Cs1 Li1 Po2 Zn1 (#119) / r2SCAN + SOC / spin-splitting energy ΔE (VB): 3 meV / spin-splitting parameter α of the valence band: 0.34 eV Å / spin-orbit-induced spin splitting in the conduction band: 5 meV / k-linear conduction-band spin-splitting coefficient: 0.47 eV Å
C17H13NO (#2) / r2SCAN + SOC / spin-splitting energy ΔE (VB): 0.00 meV / spin-splitting parameter α of the valence band: 0.00 eV Å / spin-orbit-induced spin splitting in the conduction band: 0.00 meV / k-linear conduction-band spin-splitting coefficient: 0.00 eV Å
Ag1 Al2 Br8 K1 (#147) / r2SCAN + SOC / spin-splitting energy ΔE (VB): 0.00 meV / spin-splitting parameter α of the valence band: 0.00 eV Å / spin-orbit-induced spin splitting in the conduction band: 0.00 meV / k-linear conduction-band spin-splitting coefficient: 0.00 eV Å
Ba3SrO4 (Pm-3m) / r2SCAN + SOC / spin-splitting energy ΔE (VB): 0.00 meV / spin-splitting parameter α of the valence band: 0.00 eV Å / spin-orbit split-off energy of the conduction band: 0.010 eV / spin-orbit-induced spin splitting in the conduction band: 0.00 meV / k-linear conduction-band spin-splitting coefficient: 0.00 eV Å
Ge1 K4 P4 S12 (#15) / r2SCAN + SOC / spin-splitting energy ΔE (VB): 0.00 meV / spin-splitting parameter α of the valence band: 0.00 eV Å / spin-orbit-induced spin splitting in the conduction band: 0.00 meV / k-linear conduction-band spin-splitting coefficient: 0.00 eV Å
Cs2 F4 Pd1 (#123) / r2SCAN + SOC / spin-splitting energy ΔE (VB): 0.00 meV / spin-splitting parameter α of the valence band: 0.00 eV Å / spin-orbit-induced spin splitting in the conduction band: 0.00 meV / k-linear conduction-band spin-splitting coefficient: 0.00 eV Å
In2(SO4)3·5H2O (#2) / r2SCAN + SOC / spin-splitting energy ΔE (VB): 0.00 meV / spin-splitting parameter α of the valence band: 0.00 eV Å / spin-orbit-induced spin splitting in the conduction band: 0.00 meV / k-linear conduction-band spin-splitting coefficient: 0.00 eV Å
Cl6 In1 K1 Sn1 (#149) / r2SCAN + SOC / spin-splitting energy ΔE (VB): 9 meV / spin-orbit-induced spin splitting in the conduction band: 0.00 meV
C7H7CuINO (P212121) / r2SCAN + SOC / spin-splitting energy ΔE (VB): 0.00 meV / spin-orbit-induced spin splitting in the conduction band: 0.00 meV
As1 Cl1 F3 Tl1 (#2) / r2SCAN + SOC / spin-splitting energy ΔE (VB): 0.00 meV / spin-splitting parameter α of the valence band: 0.00 eV Å / spin-orbit-induced spin splitting in the conduction band: 0.00 meV / k-linear conduction-band spin-splitting coefficient: 0.00 eV Å
Rb1 S3 Te1 (#2) / r2SCAN + SOC / spin-splitting energy ΔE (VB): 0.00 meV / spin-splitting parameter α of the valence band: 0.00 eV Å / spin-orbit-induced spin splitting in the conduction band: 0.00 meV / k-linear conduction-band spin-splitting coefficient: 0.00 eV Å
H3 Y1 (#185) / r2SCAN + SOC / spin-splitting energy ΔE (VB): 0.00 meV / spin-orbit-induced spin splitting in the conduction band: 0.00 meV